| compound | case | functional | normal kinetic energy of the H atom at 2.07 fs [eV] | normal kinetic energy of the H atom at 4.71 fs [eV] | normal kinetic energy of the H atom at 8.57 fs [eV] | normal kinetic energy of the H atom at 13.94 fs [eV] |
|---|---|---|---|---|---|---|
| Si(110), with one H on each top Si atom, then modified (added HF: 2.4 per nm²) | recoil ejection of H from the surface, kick along the outward normal to the H atom, which has 1 H-Si bond to the surface and lies 0.70 Å below the highest atom, 1.25 nm² cell at 0 K, one trajectory after a recoil of 3.897 eV | r2SCAN molecular dynamics | 2.84 | 1.38 | 0.61 | 0.30 |